Computed values

r²SCAN+rVV10 run on siloxane-terminated α-quartz SiO2(0001), bare, etch step (*O)3SiF + H2O(g) → (*O)2SiF(OH) + *OH (H2O breaking the Si-O back bond; once the site has reacted with 1 HF), 1.44 nm² cell finished: zero-point energy correction to the barrier relative to the adsorbed reactant = -0.07 eV, transition-state ZPVE relative to that of the separated reactants = 0.00 eV, ΔZPE_ads (before reaction) = 0.06 eV, zero-point vibrational energy (ZPVE) contribution to the reaction energy from isolated reactants to product = 0.07 eV